Task: estimate the PET-OMat-S (machine-learned potential) result for Ba₂GeMg₆Si₂ (Cm).
Answer: transverse acoustic velocity vT in polycrystalline form 3.070 km/s and θD^el 339.6 K

Task: estimate the PET-MAD-S 1.6 (machine-learned potential) result for TiTa2Mo (Pm-3m).
Answer: transverse acoustic velocity vT in polycrystalline form 2.072 km/s and θD^el 267.9 K

Q: What does PBEsol give for Al₂As₃In (Imm2)?
A: The transverse acoustic velocity vT in polycrystalline form is 2.798 km/s and the θD^el is 319.4 K.

Q: What does MACE-MPA-0 (machine-learned potential) give for AlIn₂N₅Sc₂ (R3m) (R3m site ordering, fraction of unlike pairs = 12%)?
A: The transverse acoustic velocity vT in polycrystalline form is 4.218 km/s and the θD^el is 619.6 K.

Q: What does MACE-MPA-0 (machine-learned potential) give for FeMnNbSc (P4̄3m)?
A: The transverse acoustic velocity vT in polycrystalline form is 2.918 km/s and the θD^el is 392.6 K.

Task: estimate the LDA result for ZrZnSnAl (Pmmm).
Answer: transverse acoustic velocity vT in polycrystalline form 2.670 km/s and θD^el 340.4 K

Task: estimate the PET-MAD-S 1.6 (machine-learned potential) result for AgAu₂CaIn₃Y₂ (Cm).
Answer: transverse acoustic velocity vT in polycrystalline form 1.875 km/s and θD^el 219.1 K

Task: estimate the SevenNet-l3i5 (machine-learned potential) result for Na2BaSrB2O6 (C2/m) (C2/m order with 60% unlike pairs).
Answer: transverse acoustic velocity vT in polycrystalline form 2.581 km/s and θD^el 362.4 K

Q: What does PBEsol give for Cd6SSe2Te3 (Pmm2)?
A: The transverse acoustic velocity vT in polycrystalline form is 1.610 km/s and the θD^el is 172.9 K.

Q: What does PET-OMAD-S (machine-learned potential) give for Ba2PbBr3I3 (P3)?
A: The transverse acoustic velocity vT in polycrystalline form is 1.463 km/s and the θD^el is 150.4 K.

Q: What does PBEsol give for CoFeMn₈Zn₂ (I4/mmm) (remark: not the ground state; doubtful)?
A: The transverse acoustic velocity vT in polycrystalline form is 3.606 km/s and the θD^el is 534.1 K.

Task: estimate the PBEsol result for FePt5 (P4/mmm).
Answer: transverse acoustic velocity vT in polycrystalline form 2.036 km/s and θD^el 280.1 K